We ran r²SCAN on CaIrGe2Si (space group I4mm) and found that its shortest Ir–Si distance is 2.28 Å, its shortest Ir–Ge distance is 2.46 Å and its shortest Ca–Si distance is 3.22 Å.

When Zr2CoAl3 (space group R-3m) is calculated with r²SCAN, the shortest Co–Al distance is 2.59 Å and the shortest Zr–Al distance is 3.01 Å.

When CrZn4 (space group I4/m) is calculated with r²SCAN, the NN Zn–Zn separation is 2.64 Å and the shortest Cr–Zn distance is 2.73 Å.

We ran r²SCAN on LaPdAu4 (space group P-6m2) and found that its NN Au–Au separation is 2.75 Å, its shortest Pd–Au distance is 2.81 Å and its shortest La–Au distance is 3.19 Å.